Calculated properties

We ran harmonic transition-state theory on r²SCAN+rVV10//rev-vdW-DF2 on the reaction ZnBr2* → ZnBr* + Br* on Mo(110) (remark: the same calculation in rev-vdW-DF2 missed its lab check on barriers; no saddle, as the path falls straight to the products; a reactant or product has no intact minimum) and found that its log10 of the backward rate constant in s⁻¹ (300 °C, per site at unit coverages) is 7.6. When the reaction O2* → 2 O* on Ru(0001) precovered with 2.9 tmm per nm² (1.02 nm² cell, tmm: trimethylenemethane) is calculated with harmonic transition-state theory on RPBE//rev-vdW-DF2 (remark: no saddle, as the path falls straight to the products), the log10 of the backward rate constant in s⁻¹ (300 °C, per site at unit coverages) is -16.1.